DFT results

* Sc2Rh4ZnAl (space group R-3m, no. 166), in the unit cell of Sc2Rh4ZnSn: PET-OMat-S (machine-learned potential) G_VRH 58.40 GPa, aggregate Young's modulus Y (VRH) 151.1 GPa, C11 199.5 GPa, C12 83.77 GPa, C13 82.76 GPa, C33 199.7 GPa
* InBiS2 (space group R-3m, no. 166): WC V/N 26 Å^3/atom
* NaLi3Au4Br8 (space group R-3m), -1.2% biaxial strain in the (0001) plane: PBEsol ΔE vs. the undeformed cell 0.578 meV atom⁻¹, direction-averaged in-plane stress σip (positive for tension) -0.247 GPa
* Hg3TeSe2 (space group Cmc21), -3% uniaxial strain along [001]: PBEsol ΔE vs. the undeformed cell 5.064 meV atom⁻¹, uniaxial stress σ (positive in tension) -1.693 GPa
* Ag3Co5 (space group Pmm2, no. 25): MACE-MPA-0 (machine-learned potential) G_VRH 32.42 GPa, aggregate Young's modulus Y (VRH) 89.94 GPa, Voigt-Reuss-Hill Poisson ratio ν_VRH 0.387, aggregate compressional wave velocity VP 4.335 km s⁻¹, shear sound speed (polycrystalline) 1.861 km s⁻¹, elastic Debye temperature θD 261.6 K
* Nb3ZnIn2 (space group P4/mmm), at 6 GPa: PBEsol (remark: doubtful) D(E) averaged from about 0.2 eV below to about 0.2 eV above EF 0.408 states/eV per atom
* Mn4N (space group Pm-3m, no. 221): PBEsol (remark: doubtful) D(E) averaged from about 0.2 eV below to about 0.2 eV above EF 0.963 states/eV per atom, electron spin polarization in an energy window around EF 59.19 %, max. atomic spin moment ms 3.048 μ_B, E_MCA (positive: easy axis, negative: easy plane) 0.000 meV atom⁻¹, Ku 0.000 MJ/m³, orbital moment m_orb of the most strongly magnetic element 0.022 μ_B; vs expt.: ordered moment 3.8 μB (for Mn, 1a site); Mn4N (Pm-3m): magnetic anisotropy constant 0.1 MJ/m³ (298 K, uniaxial perpendicular Ku, film on SrTiO3(001), shape anisotropy corrected, magnetic torque)
* Ir8Fe (space group I4/mmm, no. 139): r2SCAN bulk modulus B 342 GPa
* Sc4BSb2 (space group I4/mmm, no. 139), biaxial ε∥ = -2%, (100) plane: r2SCAN V/N 21 Å^3/atom
* C10H8Br2Fe (space group P21, no. 4), pressure: 3 GPa: r²SCAN+D3(BJ) d_max from Br to its first coordination shell 1.872 Å, volume change -14.31 %
* RuPt6Ag3 (space group P3m1, no. 156): HSE06 V/N 16 Å^3/atom
* Bi2SeO6 (space group Ccce, no. 68): HSE12s absorption edge at α = 10 μm⁻¹ 4.717 eV, reflectance (589 nm) 16.04 %, refractive index n (λ = 589 nm) 2.336, extinction coefficient κ (λ = 589 nm) 0.000, refractive index n (λ = 193 nm) 2.744, extinction coefficient κ (λ = 193 nm) 1.651
* HfTi2Pt4Sb4 (space group Ama2, no. 40): OFR2 electron effective mass m* 0.62 m_e
* C18H8N4O2 (space group C2/m, no. 12), pressure: 2 GPa: rVV10 (remark: doubtful) electron effective mass m* 1.21 m_e
* Ba2AuCuBi2 (space group P-6m2, no. 187), pressure: 6 GPa: PBEsol calculated energy gap 0.0 eV
* Zr2Pt2GaBi (space group I-42d, no. 122), biaxial ε∥ = +2%, (110) plane: r2SCAN V/N 22 Å^3/atom
* Nb3B4 (space group Immm, no. 71), [100] axis strained by +3.6%, remaining dimensions unchanged: PBEsol D(E) averaged from about 0.2 eV below to about 0.2 eV above EF 0.296 states/eV per atom, ΔE vs. the undeformed cell 22.09 meV atom⁻¹, uniaxial stress σ (positive in tension) 18.62 GPa
* Y2CoPt3Si4 (space group P-4m2, no. 115): r²SCAN+rVV10 enthalpy of formation -1.1 eV/atom
* Ti4Ru (space group R-3m, no. 166): LDA (remark: doubtful: it includes the strain energy of another functional's geometry) enthalpy of formation -0.3 eV/atom
* Mg2Zn3S4Se (space group I-4m2, no. 119): AM05 enthalpy of formation -0.9 eV/atom
* AcAgSeO6 (space group P312), on the lattice of AcAgTeO6: PBEsol reflectance (589 nm) 21.06 %, refractive index n (λ = 589 nm) 1.640, extinction coefficient κ (λ = 589 nm) 1.158, refractive index n (λ = 193 nm) 2.072, extinction coefficient κ (λ = 193 nm) 0.485
* Pd4In3Sn3 (space group P2/c, no. 13): OFR2 D(E) averaged from about 0.4 eV below to about 0.4 eV above EF 0.379 states/eV per atom
* Pd3Co5 (space group Pmm2, no. 25): BEEF-vdW D(E) averaged from about 0.2 eV below to about 0.2 eV above EF 0.862 states/eV per atom, electron spin polarization in an energy window around EF -70.93 %, max. atomic spin moment ms 1.875 μ_B
* Ta3Ni (space group Pm-3n, no. 223): r2SCAN bulk modulus B 214 GPa